Compound  System  Functional  Remark  Resonant phonon-scattering frequency [THz]
4H-silicon carbide  Y_{C} center, 4H polytype, C k site, charge state +2, 1 unpaired electron, Y relaxed off-site  r²SCAN + T-matrix  not checked against measurements; the defect's scattering is probably a little low; a weak resonance can come from the cell's size; leaves out scattering by the defect's spin or reorientation  2.8